Computed values

[r2SCAN meta-GGA] ZrNiBN [No. 129]: resistivity–mean free path product along the worst axis = 15.8 ×10⁻¹⁶ Ω m²
[r²SCAN+rVV10] Na4NdHo3Te8 [No. 166]: electron effective mass mn* (density of states) = 1.1 m₀, conduction-band effective DOS at room temperature = 2.9e+19 cm⁻³, spacing of the two lowest CBs = 0.00 eV, hole effective mass = 0.52 m₀, hole DOS effective mass = 1.1 m₀, Nv at room temperature = 2.7e+19 cm⁻³